Simulation summary

At the GGA-PBEsol level, SnGe<sub>2</sub>SiO<sub>8</sub> in P-1 shows an average distance from Sn to its 6 nearest neighbors of 2.030 Å.

According to GGA-PBE, Sn2Sc2Te5 in Cm has an average distance from Sn to its 6 nearest neighbors of 3.139 Å.

At the GGA-PBEsol level, Cd<sub>4</sub>SnSiO<sub>8</sub> in C2/m shows an average distance from Sn to its 6 nearest neighbors of 2.094 Å and an average distance from Si to its 6 nearest neighbors of 1.865 Å.

According to GGA-PBE, Cs2SnPbI6 in Pmn21 has an average distance from Sn to its 6 nearest neighbors of 3.248 Å.

At the LDA level, SnGeS3Se in C2/m shows an average distance from Sn to its 6 nearest neighbors of 2.568 Å and an average distance from Ge to its 6 nearest neighbors of 2.456 Å.

According to GGA-PBEsol, SbSn2 in P2 has an average distance from Sn to its 6 nearest neighbors of 3.076 Å.

At the GGA-PBEsol level, Sn<sub>3</sub>GeO<sub>8</sub> in C2/m shows an average distance from Sn to its 6 nearest neighbors of 2.064 Å.

According to GGA-PBE, Hf3SnS5Se2Te in Cm has an average distance from Sn to its 6 nearest neighbors of 2.693 Å and an average distance from Hf to its 6 nearest neighbors of 2.649 Å.